First-principles data

- Mo2CrFe3 (R-3m): r²SCAN shear modulus of elasticity 88.6 GPa, modulus of elasticity 226 GPa, Poisson coefficient 0.28, calculated density 8.85 g cm⁻³, bulk modulus B 169 GPa, A^U 0.49